{"compound": "CoPd3AgCd3", "space_group": "P4mm", "method": "DFT-PBE", "total magnetic moment per atom [μB/atom]": 0.22}
{"compound": "ZrMn2 Laves phase", "system": "ferromagnetic order", "method": "DFT-PBEsol", "total magnetic moment per atom [μB/atom]": 0.34}
{"compound": "Ti2YScO6", "space_group": "P3m1", "system": "at 4.5 GPa", "method": "DFT-PBE", "total magnetic moment per atom [μB/atom]": 0.20}
{"compound": "Pt1 Te4 Ti1", "space_group": "P2/m, no. 10", "method": "vdW-DF-cx", "total magnetic moment per atom [μB/atom]": 0.01}
{"compound": "cubic perovskite RbMnF3", "method": "DFT-PBE", "remark": "not the ground state", "total magnetic moment per atom [μB/atom]": 1.00}
{"compound": "Mo1 S4 V1", "system": "two-dimensional crystal, constrained to the WMoS4 lattice", "method": "DFT-PBEsol", "total magnetic moment per atom [μB/atom]": 0.09}
{"compound": "V2SSe3", "space_group": "P-3m1", "method": "DFT (LDA)", "total magnetic moment per atom [μB/atom]": 0.22}
{"compound": "Mn1 O6 Sr2 Ti1", "space_group": "P4/mmm, no. 123", "system": "(001) plane strained biaxially by +0.8%", "method": "DFT-PBEsol", "remark": "not the ground state", "total magnetic moment per atom [μB/atom]": 0.30}
{"compound": "Dy2IrNi", "space_group": "Fm-3m", "system": "+1.5% uniaxial strain along [001]", "method": "DFT-r2SCAN", "total magnetic moment per atom [μB/atom]": 2.44}
{"compound": "hcp Tm", "system": "(0001) plane strained biaxially by +3%", "method": "DFT-PBE", "total magnetic moment per atom [μB/atom]": 1.14, "experimental value": "unstrained Tm (P63/mmc): saturation moment per atom 7.14 μB (extrapolated to 0 K)"}
{"compound": "Ba4 Ni6 O16 W1", "space_group": "I-4m2, no. 119", "method": "PBE+U", "total magnetic moment per atom [μB/atom]": 0.22}
{"compound": "SrGdCuO4", "space_group": "I4mm", "method": "PW91+U", "total magnetic moment per atom [μB/atom]": 1.00}
{"compound": "Cu3 Ni1 Pt1", "space_group": "R3m, no. 160", "method": "WC", "total magnetic moment per atom [μB/atom]": 0.09}
{"compound": "Cr1 N1", "space_group": "P6_3/mmc, no. 194", "system": "constrained to the MoN lattice", "method": "vdW-DF-cx", "total magnetic moment per atom [μB/atom]": 0.14}
{"compound": "Mn3 Ru1 S8", "space_group": "R-3, no. 148", "method": "DFT-r2SCAN", "total magnetic moment per atom [μB/atom]": 0.25}
{"compound": "As2 Cd1 Fe1 Na2", "space_group": "P-4m2, no. 115", "system": "ferromagnetic order", "method": "DFT-PBEsol", "total magnetic moment per atom [μB/atom]": 0.58}